Sc-terminated ScSi(010) with subsurface interstitial S, lattice axes ordered c < a < b, 1.7 S/nm², most favourable site in the 2.15–4.3 Å subsurface region / rev-vdW-DF2 (remark: metastable, as a structure with a displaced host atom lies over 1 eV lower) / lowest of the three vibrational frequencies of S (host atoms fixed): 286 cm⁻¹ / intermediate frequency among the three frozen-host vibrational modes of the sulfur atom: 311 cm⁻¹ / S local vibrational mode (LVM) frequency, highest of three, host frozen: 381 cm⁻¹
one sulfur atom introduced into the amorphous Ti42Si8N50 structure, in one cell, at the most stable site, with nearby atoms Ti 2.35, Ti 2.40, Ti 2.46, Ti 2.48, Si 2.61 Å away / r2SCAN (remark: a most stable site has a host atom moved to another place, and a lower one may have been missed; a learned potential made the glass) / lowest of the three S vibrational frequencies with host atoms fixed: 254 cm⁻¹ / partial-Hessian vibrational frequency (only the S atom displaced, middle of three modes): 326 cm⁻¹ / ν_max of the three S modes (host fixed): 368 cm⁻¹
the transition state for diffusion of S into the Si/Ti-terminated C54-TiSi2(131) surface, axes a < b < c, 1.4 S atoms/nm², between its most stable site on the surface and that 2.15 to 4.3 Å deep / rev-vdW-DF2 (remark: rough, as the saddle is mainly a motion of other atoms; the saddle leads to a state with a displaced host atom) / S vibrational frequency (lower of two transverse modes, frozen lattice): 230 cm⁻¹ / ν_⊥(S) (higher of two modes perpendicular to the path, fixed host): 339 cm⁻¹
an extra S atom in amorphous Ru50Ta50, in one cell, at the most stable site, with nearby atoms Ta 2.38, Ru 2.39, Ta 2.40, Ta 2.54, Ta 2.57, Ru 2.58, Ta 2.74, Ta 2.85 Å away / r2SCAN (remark: a learned potential made the glass) / lowest of the three S vibrational frequencies with host atoms fixed: 229 cm⁻¹ / partial-Hessian vibrational frequency (only the S atom displaced, middle of three modes): 300 cm⁻¹ / ν_max of the three S modes (host fixed): 424 cm⁻¹